DFT results

Crystal & Case & Functional & Remark & Mean optical permittivity \\
\hline
nitrogen-doped t-ZrO₂ (P42/nmc), anion-site dopant fraction 3.12%, compensating oxygen-vacancy fraction 1.56% of O sites & clamped to the polar phase's (111) plane at -2% biaxial strain, in its own lowest orientation, Zr32O61N2 cell & LDA & not checked against measurements & 5.72 \\
tetragonal P42/nmc ZrO₂ with La substituting 6.25% of the cation sites and charge-compensating vacancies on 1.56% of the O sites & clamped to the polar phase's (111) plane at -1% biaxial strain, in its own lowest orientation, one quasi-random Zr30La2O63 cell & PBEsol & not checked against measurements & 5.51 \\
Ge-doped tetragonal Hf₀.₅Zr₀.₅O₂ (P42/nmc) with 6.25% of the cation sites substituted & clamped to the polar phase's (001) plane at 0% biaxial strain, in its own lowest orientation, one quasi-random Hf15Zr15Ge2O64 cell & r2SCAN & not checked against measurements; the tetragonal cell is distorted, and is tetragonal only on average & 4.78 \\
monoclinic (P21/c) Hf0.5Zr0.5O2 with In on 12.5% of the cation sites and Nb on 12.5% of the cation sites & stress-free, one quasi-random Hf12Zr12In4Nb4O64 cell & r2SCAN+rVV10 & not checked against measurements & 4.91 \\
tetragonal (P42/nmc) ZrO2 with Gd on 6.25% of the cation sites and compensating vacancies on 1.56% of the O sites & clamped to the polar phase's (111) plane at +3% biaxial strain, in its own lowest orientation, one quasi-random Zr30Gd2O63 cell & LDA & not checked against measurements; the tetragonal cell is distorted, and is tetragonal only on average & 5.39 \\
tetragonal (P42/nmc) HfO₂ co-doped with 12.5 at.% Y and 12.5 at.% Nb (cation basis) & stress-free, one quasi-random Hf24Y4Nb4O64 cell & r2SCAN & not checked against measurements; the tetragonal cell is distorted, and is tetragonal only on average & 4.79 \\
HfO₂ with the monoclinic P21/c structure and 25% cationic substitution by Zr & stress-free, one quasi-random Hf24Zr8O64 cell & HSE06 & not checked against measurements & 4.33 \\
tetragonal P42/nmc ZrO₂ with Er substituting 18.8% of the cation sites and charge-compensating vacancies on 4.69% of the O sites & stress-free, one quasi-random Zr26Er6O61 cell & PBEsol & not checked against measurements; the tetragonal cell is distorted, and is tetragonal only on average; nearer to cubic than to tetragonal & 5.32 \\